PET-OMat-S (machine-learned potential) gives TaPd2Au [I4/mmm] a heat of formation of -0.36 eV atom⁻¹.
PET-MAD-S 1.6 (machine-learned potential) predicts that face-centered cubic Rh (-1.2% uniaxial strain along [111]) has an E_strained − E_unstrained of 2.779 meV/atom and a uniaxial tensile stress (negative in compression) of -5.394 GPa.